RPBE ΔSCF on r²SCAN+rVV10 geometries run on bare, unpassivated NiSi(010) (space group No. 62, Pnma setting, b shortest), surface Ni atom (bonded to 4 Si, and to C of the adsorbate; 0.1 Å above the adsorbate-free surface's top heavy atom) beside intact adsorbed Co(CO)3(NO), 0.89 nm⁻² coverage (remark: its lab check passed, but had no case like this; the thin slab distorts; the surface is metastable, as it has a lower form; partly dissociated, with a bond stretched by over 18%; a bond of the surface opens) finished: nickel 2p3/2 core-electron binding energy shift (ΔCEBE) from the same level in the substrate = -0.44 eV